BaCaIn2Bi4 [Imma] was studied in PET-OMAD-S (machine-learned potential) (remark: without LO-TO splitting), where its highest optical phonon frequency at Γ equals 145 1/cm.